First-principles data

- Mn2Cu2AsP (C222): r²SCAN largest altermagnetic band splitting 0.60 eV, mean altermagnetic spin-splitting energy ⟨ΔE⟩ 0.143 eV, energy by which the lowest altermagnetic ordering is favored over its best non-AM competitor 10.5 meV per magnetic atom
- RuOF3 (C2): r²SCAN largest altermagnetic band splitting 0.19 eV, mean altermagnetic spin-splitting energy ⟨ΔE⟩ 0.055 eV, energy by which the lowest altermagnetic ordering is favored over its best non-AM competitor 4.4 meV per magnetic atom